Calculations on trigonal Al2SiB2 in P3m1, #156 with r2SCAN meta-GGA yield a formation energy of 0.12 eV per atom.
With r2SCAN meta-GGA, we obtain for cubic LiScIrP in F-43m, #216 a formation energy of -0.84 eV per atom.
With r²SCAN+rVV10, we obtain for tetragonal CsLi3Mg3Bi2Se2 in I-4m2, #119 a formation energy of -0.95 eV per atom.
Calculations on rhombohedral LiCuS in R-3m, #166 with r²SCAN+D4 yield a formation energy of -0.72 eV per atom.